DFT results

Sr3CaHf4O12 [Pm]
functional: hybrid DFT (HSE06)
V/N: 13.4 A^3/atom

monoclinic AlTaO₄ [C2/m, monoclinic]
functional: phonons at Γ and the response to a field (r²SCAN)
ε_s (AMSET input): 11.1
ħω_po: 88 meV

cubic Sc₃GaO [Pm3̄m, cubic], (111) surface plane
functional: DFT (r2SCAN)
E_vac − E_F: 4.02 eV

CaMgO2 [P-4m2]
functional: hybrid DFT (HSE06)
computed minimum direct band gap: 4.95 eV
crystallographic density D_x: 2.74 g/cm³
decomposition energy (negative if stable): 237 meV atom⁻¹

orthorhombic MnFe₅Co₆ [Immm, orthorhombic]
functional: DFT (r2SCAN)
elastic shear modulus: 124 GPa
E-modulus: 308 GPa

tetragonal RbNaTe [P4/nmm, tetragonal]
functional: AMSET without the carriers' screening of phonons (r²SCAN's bands fitted to HSE06's, with spin-orbit coupling)
Fröhlich scattering fraction for holes in the impurity-free crystal at 600 K: 98 %
AMSET p-type PF_best/PF_worst at 600 K and the optimal doping for the best axis: 18.9
maximum p-type power factor along the best axis at 600 K from AMSET: 1.8 μW/(cm K²)
σ (p = 10¹⁹ cm⁻³, 600 K, AMSET): 3 S/cm
AMSET carrier mobility at a p-type doping level of 10¹⁹ cm⁻³ and T = 600 K: 2 cm2/V·s

Ruddlesden-Popper Ba₂ZrS₄
functional: TASK
computed difference between the minimum direct gap and the fundamental gap with the TASK functional: 0.12 eV

rhombohedral YCu₃Te₃ [R3̄, rhombohedral], (0001) surface plane
functional: DFT (r2SCAN)
ionization potential: 4.92 eV

tetragonal Cd₄BeTe₅ [I4̄, tetragonal]
functional: DFT (r2SCAN)
aa component of the lattice thermal conductivity tensor at 300 K (BTE with r2SCAN force constants): 4.08 W/mK
b-axis κ_l at T = 300 K obtained by solving the BTE with the r²SCAN functional: 4.08 W/mK
c-axis κ_lat at 300 K from first-principles Boltzmann transport (r²SCAN): 3.54 W/mK
phonon mean free path at 50% cumulative lattice thermal conductivity at 300 K (BTE, r2SCAN): 183.0 nm
isotope-pure κ_ph at T = 300 K, averaged over directions (BTE, r2SCAN): 3.95 W/mK
four-phonon scattering rate of heat-carrying phonons normalized to their total rate at 300 K (Boltzmann equation, r2SCAN functional): 16.2 %

Cr23C6-type Fe23B6 [Fm-3m]
functional: DFT (r2SCAN)
site magnetic moment (max.): 3.08 μB
μ_0M_s: 2.21 T
magnetic energy difference ΔE = E_other − E_FM (lowest-energy other order): 51 meV per magnetic atom
observed: saturation magnetisation 1.696 T

tetragonal NbMo₂O₆ [P4₂/mnm, tetragonal]
functional: DFT (r2SCAN)
site magnetic moment (max.): 0.97 μB
μ_0M_s: 0.00 T
magnetic energy difference ΔE = E_other − E_FM (lowest-energy other order): -43 meV per magnetic atom

defect chalcopyrite CdGa₂S₄
functional: hybrid DFT (HSE06)
net spin moment: 0.00 μB/atom

tetragonal BaAl₃Si [I4mm, tetragonal]
functional: the RPA on formation and cohesion (on r²SCAN's orbitals)
formation energy E_f at the RPA level: -0.31 eV/atom
RPA cohesive energy: 3.49 eV/atom

dehydroxylated pyrophyllite (Al2Si4O11) [P-1]
functional: r²SCAN+D4
lattice thermal conductivity along the most conductive direction at 300 K (dispersion-corrected r2SCAN): 12.6 W/mK

tetragonal HfSiSe [P4/nmm, tetragonal]
functional: DFT-PBEsol
Allen–Dynes logarithmic average frequency: 20.9 meV
twice the first moment of the Eliashberg function α²F(ω): 123 meV²

orthorhombic MgCd₂Se₂S [Cmc2₁, orthorhombic]
functional: DFT (r2SCAN)
λ (r2SCAN, electron doping of 0.1 e/atom): 1.59
Allen-Dynes logarithmic average frequency ω_ln for n-type doping of 0.1 carriers per atom, calculated with r2SCAN: 5.6 meV
superconducting T_c from an anisotropic r2SCAN calculation with 0.1 extra electrons/atom: 9.0 K
r2SCAN superconducting transition temperature at a doping of 0.1 electrons per atom: 8.7 K

Rb2InGe4As7 [Cm]
functional: hybrid DFT (HSE06)
computed electronic band gap: 0.09 eV

CaFe2O4-type BaHo₂O₄, temperature: 300, mass of: O, mass: 38.4
functional: Boltzmann equation in the hybrid HSE06, with O's mass set to 38.4
average lattice thermal conductivity at 300 K from the Boltzmann transport equation (HSE06, mass of one element changed): 3.81 W/mK
κ_L along the highest-κ_L direction with one element's mass modified (BTE, HSE06, 300 K): 6.02 W/mK
phonon thermal conductivity κ_ph in the lowest-κ direction at 300 K, from the Boltzmann equation with the HSE06 hybrid functional and a modified mass for one element: 2.61 W/mK
ratio of maximum to minimum directional lattice thermal conductivity at 300 K from the Boltzmann transport equation with HSE06 and a modified atomic mass for one element: 2.30
isotopically pure κ_lat at 300 K (orientational average, phonon BTE, HSE06, mass substitution on one element): 3.82 W/mK
average fractional linewidth Γ/ω at T = 300 K from the HSE06 phonon BTE with a fictitious mass for one atomic species: 2.23 %

orthorhombic BaYCuTe₃ [Cmcm, orthorhombic]
functional: r²SCAN+rVV10
largest principal value of the r2SCAN BTE lattice thermal conductivity tensor at 300 K: 2.53 W/mK

triclinic CaPbZr₂O₆ [P1, triclinic]
functional: r²SCAN with the gap of HSE06, with independent particles
imaginary part of the film's refractive index at 532 nm: 0.00
film n at 532 nm: 2.23

tetragonal Cu₆ZnFe₂Sn₃S₁₂ [I4̄, tetragonal]
functional: Boltzmann equation in r²SCAN
remark: without scattering by spins
ratio of maximum to minimum directional lattice thermal conductivity at 300 K from the Boltzmann transport equation with the r2SCAN functional: 1.15
lowest principal lattice thermal conductivity at 300 K from the phonon Boltzmann equation with r2SCAN force constants: 7.08 W/mK
avg. lattice thermal conductivity (LTC) at 300 K with the r2SCAN meta-GGA: 7.79 W/mK

CaMgS2 [R-3m]
functional: DFT (r2SCAN)
V/N: 20.2 A^3/atom

hexagonal RbScO₂ [P6₃/mmc, hexagonal]
functional: DFT (r2SCAN)
crystallographic density D_x: 4.61 g/cm³
decomposition energy (negative if stable): -27 meV atom⁻¹
cohesion energy: 5.55 eV/atom

olivine-type Mg₂SiS₄
functional: DFT (r2SCAN)
elastic shear modulus: 33 GPa
E-modulus: 85 GPa

tetragonal Bi₂NiO₆ [P4₂/mnm, tetragonal]
functional: r²SCAN+U
thermal-conductivity-weighted median phonon mean free path Λ_50 at 300 K (Boltzmann transport, r2SCAN with Hubbard U): 52.5 nm
four-phonon scattering fraction for heat-carrying modes at 300 K from the Boltzmann transport equation with r2SCAN+U: 7.0 %

Ba2ScSbO6 [Fm-3m]
functional: G0W0 from r²SCAN (with r²SCAN's spin-orbit coupling added)
computed G0W0+SOC direct band gap: 6.07 eV
computed E_g,dir − E_g (G0W0+SOC): 0.00 eV

orthorhombic CsKSe₃ [Cmc2₁, orthorhombic], bands: hse06, direction: fastest, kelvin: 300, field: 58, length: 50
functional: ensemble Monte Carlo (on r²SCAN's valleys corrected by HSE06)
peak electron drift velocity: 0.65 10⁷ cm/s
electric field to reach 90% of the maximum electron drift velocity: 120 kV/cm
electron drift velocity reduction from E_peak to 2E_peak: 12 %
electron drift velocity at 58 kV/cm: 0.35 10⁷ cm/s
electron ⟨E⟩ at 58 kV/cm: 0.053 eV
average electron velocity over the first 50 nm at 58 kV/cm: 0.34 10⁷ cm/s

triclinic NaDyCl₄ [P1̄, triclinic]
functional: r²SCAN+rVV10
enthalpy of formation: -2.53 eV/atom

Ba2LaTaO6 [C2/m]
functional: DFT (r2SCAN)
V/N: 16.2 A^3/atom

monoclinic Ca₂Si₅N₈ [Cc, monoclinic], (112̄) surface plane
functional: DFT (r2SCAN)
remark: may be polar
E_surf: 2.13 J m⁻²

BaZnOTe [Cmcm]
functional: hybrid DFT (HSE06)
computed electronic band gap: 2.49 eV

rhombohedral GeP₂Se₆ [R3, rhombohedral]
functional: r²SCAN+rVV10
elastic shear modulus: 16 GPa
E-modulus: 39 GPa